r²SCAN predicts that CsCl-type RuAl(110) with an ordered adlayer of one H atom per primitive surface cell (p(1×1) cell) (remark: the layer's order was imposed) has a mean Ru-H bond length between added atoms and the substrate of 1.82 Å.